Calculated properties

Task: estimate the rev-vdW-DF2 result for the reaction C2H6* → 2 CH3* on Mo/Si-terminated tetragonal MoSi2(110).
Answer: C-C distance in the transition state (breaking bond) 2.03 Å, magnitude of the transition state's imaginary frequency (rigid slab) 647 cm-1, net Bader charge on the adsorbate in the transition state -0.29 e and zero-point correction to the forward barrier -0.10 eV